First-principles data

Task: estimate the transition-state theory on r²SCAN+rVV10 (no better than guessing on published processes) result for the initial uptake of (cyclopentadienyl)tris(dimethylamido)hafnium after the inhibitor hexafluoroacetylacetone (enol) (100 Pa; a layer with a one-molecule gap in each cell wherever it stays) on bare Cu(111) versus amorphous SiO2 with 4.1 OH per nm² (precursor at 10 Pa) (remark: this method missed its lab check on sticking probabilities; first steps on ideal surfaces, not a film's selectivity; one patch of a glass that a learned potential made; the slab has a lower form; this approach missed its lab check on selectivity; uptake on Cu(111) may be too high).
Answer: log10(R_Cu(111)/R_SiO<sub>2</sub>) for uptake at 150 °C 0.0, log10(R_Cu(111)/R_SiO<sub>2</sub>) for uptake at 250 °C -0.1 and log10(R_Cu(111)/R_SiO<sub>2</sub>) for uptake at 350 °C -0.8